First-principles data

DFT (r2SCAN) gives tetragonal Au2GaInPt4 [P4/mmm] (remark: doubtful) a cell length c of 29.86 Å.
DFT (r2SCAN) gives tetragonal CuMgSTe [P4/mmm] (at 4.5 GPa) an optical constant n at 193 nm of 2.162 and an extinction coefficient k at 193 nm of 1.800.